{"formula": "trigonal MgRaPH", "sg": "No. 156", "case": "+1% biaxial strain in the (0001) plane", "xc": "PBEsol", "theoretical lowest direct bandgap [eV]": 2.044}
{"formula": "Al2PAs", "sg": "P3m1", "case": "+3% uniaxial strain along [0001]", "xc": "DD-r2SCANH", "theoretical lowest direct bandgap [eV]": 3.152}
{"formula": "tetragonal intermetallic CrSn2", "sg": "No. 139", "xc": "HSE06", "theoretical lowest direct bandgap [eV]": 0.494, "VRH shear modulus G [GPa]": 71.25, "VRH Young's modulus [GPa]": 177.4, "elastic stiffness coefficient c11 [GPa]": 199.8, "elastic stiffness coefficient c12 [GPa]": 71.47, "elastic stiffness coefficient c13 [GPa]": 86.81}
{"formula": "orthorhombic ordered In0.6Ga0.4P0.8As0.2", "sg": "No. 44", "xc": "HSE06", "theoretical lowest direct bandgap [eV]": 1.341}
{"formula": "orthorhombic Al3Ir3TiHf2Mg3", "sg": "No. 44", "xc": "GLLB-SC", "theoretical lowest direct bandgap [eV]": 1.728}
{"formula": "Li2MgCdSb2", "sg": "P-4m2", "xc": "PBEsol", "theoretical lowest direct bandgap [eV]": 0.911}
{"formula": "Rb2KInBr4", "sg": "P2/m", "case": "+2% uniaxial strain along [001], other dimensions held", "xc": "PBEsol", "theoretical lowest direct bandgap [eV]": 3.050}
{"formula": "orthorhombic calcium indium iodide CaInI3", "sg": "No. 63", "xc": "evGW0@PBEsol", "theoretical lowest direct bandgap [eV]": 4.518}
{"formula": "tetragonal In2LiSbTe2", "sg": "No. 119", "case": "+1.5% biaxial strain in the (110) plane, other dimensions held", "xc": "HSE06", "theoretical lowest direct bandgap [eV]": 1.019, "total energy per atom referenced to zero strain [meV atom⁻¹]": 2.999, "mean in-plane stress σ∥ (positive = tensile) [GPa]": 0.919}
{"formula": "TiPtSi", "sg": "F-43m", "xc": "GW (G0W0@r2SCAN)", "theoretical lowest direct bandgap [eV]": 2.328}
{"formula": "trigonal sodium indium tin fluoride NaInSnF6", "sg": "No. 149", "case": "+1% biaxial strain in the (0001) plane", "xc": "PBEsol", "theoretical lowest direct bandgap [eV]": 3.024}
{"formula": "tetragonal calcium magnesium sulfide CaMgS2", "sg": "No. 123", "xc": "DSH", "theoretical lowest direct bandgap [eV]": 3.687}
{"formula": "rhombohedral ordered Sc0.4In0.2Al0.4N", "sg": "No. 160", "xc": "GW (G0W0@r2SCAN)", "theoretical lowest direct bandgap [eV]": 2.959}
{"formula": "rhombohedral HfSi3C4", "sg": "No. 160", "xc": "HSE06", "theoretical lowest direct bandgap [eV]": 2.162, "harmonic average of the effective mass of holes over crystal directions [m_e]": 0.627}
{"formula": "rhombohedral AlB4N5", "sg": "No. 160", "case": "+1% biaxial strain in the (0001) plane, other dimensions held", "xc": "LMBJ", "theoretical lowest direct bandgap [eV]": 5.631}
{"formula": "wurtz-stannite Cu2MgSiS4", "case": "-2.4% biaxial strain in the (010) plane", "xc": "HSE06", "theoretical lowest direct bandgap [eV]": 3.244, "experiment": "unstrained Cu2MgSiS4 (orthorhombic, Pmn21): band gap 3.2 eV"}